Computed values

2H-WSSe (P63mc) was studied in r2SCAN+rVV10, where its average electron effective mass equals 0.51 mₑ.

When InSe (phase not stated) is measured, the electron mass is 0.143 m_e. Within PBE+D3(BJ), epsilon-InSe (remark: doubtful: the gap is so narrow that the bands may be inverted) is found to have an average electron effective mass of 0.06 mₑ.